DFT results

| crystal | system | functional | length of the shortest bond between central As and ligand S [angstrom] | longest As–S distance from the central atom to a ligand [angstrom] | S-As-S bond angle (min.) [degrees] | largest sulfur–arsenic–sulfur bond angle [degrees] |
|---|---|---|---|---|---|---|
| gaseous As(SMe)3 | name: tris(methanethiolato)arsine | ωB97X-D3(BJ) | 2.216 | 2.223 | 92 | 102 |